First-principles data

[r2SCAN+D3(BJ)] HP1-silicon(IV) sulfide [#14], at 2 GPa: lowest optical phonon at the zone centre (negative if imaginary) = 93.66 cm⁻¹